Simulation summary

SnGeCSi5 (Amm2); PBEsol (remark: doubtful: the cell and its end members may not have kept one structure); excess enthalpy over a mechanical mixture of Amm2 SnGe2Si5 and Amm2 SnC2Si5: 143.5 meV atom⁻¹